formula & symmetry & theory & result \\
\hline
RuInO$_4$ & P2/c & r2SCAN & average Bader charge of In 2.03 e; average Bader charge of Ru 2.15 e; average Bader charge of O -1.05 e \\
Pt$_6$Sm$_2$P$_3$ & I4$_1$/amd & r2SCAN & average Bader charge of Sm 1.76 e; average Bader charge of Pt -0.54 e; average Bader charge of P -0.09 e \\
Zn$_2$PtZr & Cmcm & r2SCAN & average Bader charge of Zr 1.67 e; average Bader charge of Pt -1.62 e; average Bader charge of Zn -0.02 e \\
HfPbS$_3$ & Pnma & r2SCAN & average Bader charge of Pb 1.09 e; average Bader charge of Hf 2.26 e; average Bader charge of S -1.12 e \\
Mn$_4$Na$_3$Te$_6$ & C2/m & r2SCAN+rVV10 & average Bader charge of Na 0.85 e; average Bader charge of Mn 0.91 e; average Bader charge of Te -1.03 e \\
CuPdZr & I4mm & r2SCAN & average Bader charge of Zr 1.65 e; average Bader charge of Pd -1.10 e; average Bader charge of Cu -0.55 e \\
Al$_5$Cu$_4$Sr$_2$ & Fmmm & r2SCAN & average Bader charge of Sr 1.33 e; average Bader charge of Cu -1.59 e; average Bader charge of Al 0.74 e \\
FrK$_2$ScP$_2$O$_8$ & P$\bar{3}$m1 & r2SCAN & average Bader charge of Fr 0.90 e; average Bader charge of K 0.87 e; average Bader charge of Sc 2.21 e; average Bader charge of P 3.86 e; average Bader charge of O -1.57 e \\